Simulation summary

compound  space group  system  method  remark  result
amorphous InGaZnO4 cooled from the melt at 270 K/ps  -  defects: none  HSE06 ΔSCF on r2SCAN geometries  such values missed their lab check; a learned potential made the glass  change in the mean binding-energy difference O 1s less Ga 2p (relative to crystalline β-Ga2O3, mean over 8 quenched samples) -0.37 eV; change in the mean binding-energy difference O 1s less Ga 2p (relative to crystalline β-Ga2O3, lowest of 8 quenched samples) -0.52 eV; change in the mean binding-energy difference O 1s less Ga 2p (relative to crystalline β-Ga2O3, highest of 8 quenched samples) -0.27 eV; spread (1 SD) of the change in the mean O 1s − Ga 2p core-level binding energy separation among 8 quenched structures 0.08 eV; change in the mean binding-energy difference O 1s less In 3d (relative to crystalline In2O3, mean over 8 quenched samples) 0.07 eV; change in the mean binding-energy difference O 1s less In 3d (relative to crystalline In2O3, lowest of 8 quenched samples) -0.03 eV
an O vacancy near the interface of amorphous HfO2 on amorphous InGaZnO4  -  1.0 Å into the amorphous InGaZnO4 from interface 1, total charge 0, reaction: the O vacancy + H2 → 2 H on its cations  DFT-r2SCAN  one path at one site in one model; an end point may not be fully relaxed; only H's modes are counted; not checked against measurements  ZPE(TS) − ZPE(initial state), H isotope -0.129 eV; zero-point energy contribution to the forward reaction barrier for deuterium -0.091 eV; change in reverse barrier height due to zero-point energy, H case -0.082 eV; change in reverse barrier height due to zero-point energy, D case -0.058 eV; reaction-energy shift from zero-point motion for ¹H -0.048 eV; ZPE correction to the reaction energy (D) -0.034 eV
gas-phase reaction ZnH(SiH3) → Zn + SiH4  -  -  transition-state theory on ωB97M-V//PBE0-D3(BJ)  not checked against measurements; spin-contaminated  log10 k∞ (s⁻¹) at 200 °C -16.5; log10 k∞ (s⁻¹) at 300 °C -11.2; log10 k∞ (s⁻¹) at 400 °C -7.5
XeF2 adsorbed on the fluorinated wurtzite ZnO(10-10) surface with a surface F density of 11.9 nm⁻²  -  0.75 intact molecules per nm²  r2SCAN+rVV10  the surface is metastable, as it has a lower form; at best metastable, as a reacted form is lower in r2SCAN+rVV10  E_def,surf 0.27 eV; ΔE_def of the adsorbate 0.08 eV; adsorbate-slab interaction energy, excluding deformation energies -1.13 eV; nonlocal dispersion component of E_ads -0.24 eV; change in zero-point energy upon adsorption 0.02 eV; largest harmonic wavenumber of the adsorbed species 562 1/cm
dissociation of adsorbed Al(CH3)Cl2 into adsorbed Al(CH3)Cl and Cl on Ni(111)  -  -  optB88-vdW//rev-vdW-DF2  the same calculation in rev-vdW-DF2 missed its lab check  TS energy vs. gas-phase reactant -1.76 eV
amorphous In-Ga-Zn oxide (In:Ga:Zn = 4:1:1)  -  O atom (neighbours Ga at 1.92 Å (which has 6 O), Zn at 1.95 Å (4 O), In at 2.04 Å (6 O); 3.36 Å from the defect) at an O vacancy holding two H (charge 0; as two H on metals; the missing O was bonded to 3 In and 1 Zn; nearest metals In at 2.1 Å, In at 2.1 Å, In at 2.1 Å, In at 3.3 Å and In at 3.8 Å)  HSE06 ΔSCF on r2SCAN geometries  not checked against measurements; a learned potential made the glass; includes a lasting rearrangement of the glass  oxygen 1s core-level binding energy minus its mean value in the film without defects -0.21 eV
zinc-blende GaAs  F-43m  As on Ga's site next to interstitial H, charge -1  DFT-r2SCAN  such values missed their lab check, which had only other elements; one k-point can split like atoms by about 0.3 eV  ΔE_B(Ga 2p) relative to the perfect crystal (initial state, mean of 3 atoms 3.1 Å from the defect centre) -0.25 eV; ΔE_B(Ga 2p) relative to the perfect crystal (initial state, mean of 4 atoms 4.3 Å from the defect centre) -0.24 eV; ΔE_B(Ga 2p) relative to the perfect crystal (initial state, mean of 3 atoms 5.2 Å from the defect centre) -0.37 eV
monoclinic-phase HfO2(010) capacitor with W(110) electrodes and 5.6 excess O atoms per nm²  -  O atom (bonded to 1 Al at 1.87 Å, 2 Hf at 2.06 to 2.15 Å and 1 W at 2.59 Å; bonded to the added Al; 1.7 Å into the monoclinic HfO2(010) from the electrode's outer plane) at Al on W's site (in the electrode's outer plane) in a stack  LAK ΔSCF on r2SCAN geometries  atoms' shifts narrowly missed their lab check; one small model of the interface; the shift's zero is unsure by a few tenths of an eV  BE(O 1s) − mean BE(O 1s in defect-free monoclinic HfO2(010), 3–5.5 Å from the metal) -0.30 eV
4H-SiC:As (P63mc, 0.781% of C sites, [As] = 3.8×10²⁰ cm⁻³)  -  periodic supercell, dopant charge state q = 0, h site next to 4 Si, undoped r2SCAN cell parameters, site point group 3m, SOC not included  LAK on r2SCAN geometries  not checked against measurements; another form is close in energy, and other methods may prefer it  E_F − E_C (rigid-band approximation, undoped host at the same electron concentration) 0.207 eV; density of states at E_F with the host bands unperturbed and E_F shifted to give the same electron concentration 4e+21 per eV per cm³
gas-phase dissociative ionization e⁻ + cyclohexene → C6H9 (SMILES [CH]1C=CCCC1) + H⁺ + 2 e⁻  -  -  CCSD(T)//ωB97X-D3(BJ)  -  thermochemical threshold at 0 K 17.17 eV
N2H4 on Ru(0001) at an initial Cp coverage of 1.9 nm⁻²  -  slab cell with a surface area of 1.59 nm²  rev-vdW-DF2  -  Bader net charge Q_ads 0.12 e; ΔΦ_ads -0.52 eV; highest-frequency harmonic mode of the adsorbate 3344 1/cm
a shorted capacitor of tetragonal (P4mm) BaTiO3 (001) between Pt(001) electrodes  -  17 cation planes thick, ending in TiO2, at -2% biaxial strain, fcc Pt strained to fit the film, abrupt single-domain model  LDA on r2SCAN+rVV10 geometries  not checked against measurements; sensitive to the k-mesh; carriers spilled into the film in r2SCAN+rVV10, so barriers and fields reflect a pinned band edge, not the interface  E_⊥ in the film (normal to the film plane, negative if opposing P) -1.9 MV/cm
InGaZnO4 (R3m) with La on 25% of the In sites (3.1×10²¹ cm⁻³)  -  crystal with Ga and Zn in separate layers, periodic array of neutral dopants, at the undoped r2SCAN lattice, no spin-orbit coupling  LAK on r2SCAN geometries  not checked against measurements  electron–dopant scattering potential (rms matrix element × cell volume) for states 1.12 Å⁻¹ apart and 2.69 eV from the band edge 17 eV Å³
diamond-cubic Ge  Fd-3m  N on Ge's site next to interstitial H, at the measured lattice, charge 0, C3v symmetry, local vibrational mode: the 4th highest of 4, 2-fold degenerate  DFT-r2SCAN  -  ν_harm 397 1/cm; harmonic vibrational frequency of the deuterated defect (H → D) 392 1/cm; harmonic LVM frequency (defect nitrogen as ¹⁵N instead of ¹⁴N) 386 1/cm
wurtzite AlN with B on 16.7% of the cation sites and Gd on 16.7% of the cation sites  -  stress-free, one quasi-random Al32B8Gd8N48 cell  DFT-r2SCAN  the same calculation in r2SCAN+rVV10 missed its lab check  optical dielectric constant normal to the c-axis 5.04; ε∞ (E ∥ c) 5.11
2×1-reconstructed (100) face of silicon with one hydrogen atom chemisorbed on every dimer atom  -  band of the rock of CH3 bonded to N (mixed with the rock of CH3 bonded to C; the higher in wavenumber of 2 such; 2 modes per cell) at the reacting site after the step Si-H* + Hf(NEtMe)4 → Si-Hf(NEtMe)3* + HNEtMe, 1.2 nm² per periodic cell  r2SCAN+rVV10  the product may have lower forms  harmonic vibrational frequency (intensity-weighted average) 1241 1/cm